α-cristobalite SiO2(101) with 4.9 F per nm², ligand transfer F* + SiCl(CH3)3 → Cl* + SiF(CH3)3, which hands Cl to a top Si atom (originally bonded to 3 O and 1 F), 1.63 nm² cell by transition-state theory on HSE06-D3(BJ)//r2SCAN+rVV10 (remark: r2SCAN+rVV10 missed its lab check on barriers) -> log10(rate/s⁻¹) per free site, from the gas at 1 Torr and 150 °C -18.3, log10(rate/s⁻¹) per free site, from the gas at 1 Torr and 250 °C -14.7, log10(rate/s⁻¹) per free site, from the gas at 1 Torr and 350 °C -12.3, log10 of the first-order rate constant in s⁻¹ for reaction of the adsorbed reactant at 150 °C -11.9, log10 of the first-order rate constant in s⁻¹ for reaction of the adsorbed reactant at 250 °C -7.5, log10 of the first-order rate constant in s⁻¹ for reaction of the adsorbed reactant at 350 °C -4.5
Cl/Si(001)-(2×1), reaction Ge2H6(g) + Cl* → GeH3* + GeH3Cl(g) (exchange with a surface group; the two bonds swap partners) at a surface Si atom, 2.36 nm² cell by transition-state theory on ωB97M-V//r2SCAN+rVV10 (remark: not checked against measurements) -> log10(rate/s⁻¹) per free site from the gas at 1 Torr, 400 °C -15.0, log10(rate/s⁻¹) per free site from the gas at 1 Torr, 600 °C -11.2, log10(rate/s⁻¹) per free site from the gas at 1 Torr, 800 °C -8.7, log10(rate/s⁻¹) per free site from the gas at 1 Torr, 1000 °C -7.0, log₁₀ of the first-order rate constant for reaction from the adsorbed state, in s⁻¹, at 400 °C -6.4, log₁₀ of the first-order rate constant for reaction from the adsorbed state, in s⁻¹, at 600 °C -2.3